Calculated properties

With DFT (r2SCAN), we obtain for SrMg2PtIn in I4mm a mean Bader charge (Sr) of 1.38 e, a mean Bader charge (Mg) of 1.41 e, a mean Bader charge (Pt) of -2.69 e and a mean Bader charge (In) of -1.51 e.
With r2SCAN+U, we obtain for Fe2IrO6 in P4_2/mnm a largest spin moment within a sphere of 3.84 μB, a mean spin splitting in the top 1 eV of filled states of 0.085 eV, a mean spin splitting in the bottom 1 eV of empty states of 0.074 eV, a largest spin polarisation of a current of 13 % and a best other order less best altermagnet of 4.3 meV per magnetic atom.
With r2SCAN with spin–orbit coupling, we obtain for Sc5CoAu4 in P4/mmm an orbital moments (spins along c, Co) of 0.048 μB and an orbital moments (spins along a, Co) of 0.056 μB.
Calculations on SrCoZn3 in Pm-3m with DFT (r2SCAN) yield an interband ε2 (0.5 eV) of 22, an interband ε2 (0.75 eV) of 13, an interband ε2 (1 eV) of 17, an interband ε2 (1.25 eV) of 19, an interband ε2 (1.5 eV) of 21 and an interband ε2 (2 eV) of 16.
With r2SCAN+U, we obtain for Ba2PuO5(OH) in P1 a field gradient Vzz (H) of 4.06 ×10²¹ V/m², a field gradient's asymmetry (H) of 0.00, a quadrupole coupling size (H) of 0.281 MHz and a highest NQR line (H) of 0.211 MHz.
Calculations on CaZnCoF6 in P-31c with r2SCAN+U yield a site moments (Co) of 2.65 μB.
Calculations on C26H42Si2 in P-1 with hybrid DFT (HSE06) yield a calculated band gap of 3.3 eV.
With r2SCAN+U shifted to the HSE06 gap, we obtain for CrTiTaO6 in P-31c an onset of direct absorption at 1 per μm of 3.55 eV, a calculated onset above band gap of 0.07 eV, an onset of direct absorption at 10 per μm of 3.86 eV, a direct absorption at 589 nm of 0.00 per μm and an efficiency of an ideal solar cell 0.5 μm thick by direct absorption of 1.0 %.